Formula & Symmetry & Case & Theory & Remark & Result \\
\hline
Si-terminated bare CoSi2(111) surface (outermost trilayer Si-Co-Si) & - & surface Si atom (bonded to 3 Co, and to O of the adsorbate; level with the adsorbate-free surface's top heavy atom) beside intact adsorbed NO, surface concentration Γ = 0.91 nm⁻² & r²SCAN on r²SCAN+rVV10 geometries & - & Bader charge of Si (ground state) 1.11 e; Bader charge of Si (with the core hole, counting its charge) 0.36 e \\
4H-SiC & P63mc & S on C's site, 4H polytype, charge +2, on the C site with 4 Si at 1.88 to 1.90 Å & r2SCAN & - & Bader charge of Si (mean over 4 atoms 2.2 Å from the defect's centre) 2.72 e; Bader charge of C (mean over 11 atoms 3.1 Å from the defect's centre) -2.72 e \\
surface of dried amorphous SiO2, with exposed Si atoms under strain and 1.4 free OH per square nanometre & - & surface Si atom (bonded to 3 O, and to F of the adsorbate; 1.5 Å below the adsorbate-free surface's top heavy atom) beside reacted WF6 (split into F5W (on O) and F (on Si)), surface concentration Γ = 0.69 nm⁻² & r²SCAN on r²SCAN+rVV10 geometries & one small patch, and a learned potential made the glass; the surface is metastable, as it has a lower form; other products may be lower & Bader charge of Si (ground state) 3.25 e; Bader charge of Si (with the core hole, counting its charge) 3.54 e \\
bare β-Si3N4(0001) & - & surface Si atom (bonded to 3 N, and to C of the adsorbate; 0.3 Å below the adsorbate-free surface's top heavy atom) beside intact adsorbed CO, coverage 0.67 per nm² & r²SCAN on r²SCAN+rVV10 geometries & the surface is metastable, as it has a lower form & Bader charge of Si (ground state) 2.90 e; Bader charge of Si (with the core hole, counting its charge) 2.54 e \\